Q: What does rVV10 give for BaSbO3 (C2/m) (remark: doubtful)?
A: The hole effective mass mh* harmonically averaged over directions is 0.628 m₀.

Q: What does SCAN give for MgCd3Te2Se2 (Cmm2)?
A: The hole effective mass mh* harmonically averaged over directions is 0.284 m₀ and the MgCd₃Te₄–MgCd₃Se₄ mixing energy (P-43m endmembers as reference) is 15.09 meV atom⁻¹.

Q: What does HSE06 give for PbGeN₆Br₂ (No. 6) (remark: doubtful: it relaxed to a cell whose proportions differ from the given one's by over 8%)?
A: The hole effective mass mh* harmonically averaged over directions is 2.289 m₀.

Q: What does r2SCAN give for FeSeS (P21/c)?
A: The hole effective mass mh* harmonically averaged over directions is 0.842 m₀.

Task: estimate the r2SCAN result for Hg2ZnS3 (Cmc21).
Answer: hole effective mass mh* harmonically averaged over directions 0.214 m₀

Q: What does r2SCAN give for SrCaMgPBi (No. 36)?
A: The hole effective mass mh* harmonically averaged over directions is 0.353 m₀.

Task: estimate the LDA result for Cs₄Rb₄ZnHgBi₄ (No. 12) (remark: doubtful: the gap is so narrow that the bands may be inverted).
Answer: hole effective mass mh* harmonically averaged over directions 1.145 m₀

Q: What does PBEsol give for MgCd₃SeSTe₂ (No. 8)?
A: The hole effective mass mh* harmonically averaged over directions is 0.219 m₀, the Hill-averaged shear modulus GH is 14.73 GPa, the aggregate Young's modulus Y (VRH) is 39.96 GPa, the highest zone-center phonon frequency of the computed cell is 304.5 1/cm, the MgCd₃S₂Te₂–MgCd₃Se₂Te₂ mixing energy (Cm endmembers as reference) is -1.016 meV atom⁻¹ and the νH is 0.357.

Q: What does PBEsol give for BaAlGaSe4 (Ama2) (remark: doubtful: two programs disagree under PBEsol)?
A: The hole effective mass mh* harmonically averaged over directions is 0.559 m₀.

Q: What does WC give for the cesium rubidium palladium hydride Cs₃RbPd₂H₈ (No. 81) (remark: doubtful)?
A: The hole effective mass mh* harmonically averaged over directions is 8.339 m₀.

Task: estimate the r2SCAN+rVV10 result for intermetallic LiZrRhSn (No. 216) (remark: doubtful).
Answer: hole effective mass mh* harmonically averaged over directions 0.890 m₀

Task: estimate the AM05 result for Mg2ZnHgTe4 (Pm).
Answer: hole effective mass mh* harmonically averaged over directions 0.261 m₀ and MgHgTe₂–MgZnTe₂ mixing energy (Pmn21 endmembers as reference) 1.172 meV atom⁻¹

Task: estimate the r2SCAN+D3(BJ) result for a two-dimensional crystal of SbSeO (No. 5) (1 layer).
Answer: hole effective mass mh* harmonically averaged over directions 0.285 m₀

Task: estimate the TPSS result for Cs₂HfCl₅I (No. 107).
Answer: hole effective mass mh* harmonically averaged over directions 1.037 m₀

Task: estimate the BLYP+U result for the lutetium vanadium bismuth oxide Lu₂VBiO₈ (No. 82) (remark: doubtful).
Answer: hole effective mass mh* harmonically averaged over directions 2.862 m₀

Q: What does optB88-vdW give for LuClBr₂ (No. 12)?
A: The hole effective mass mh* harmonically averaged over directions is 1.171 m₀.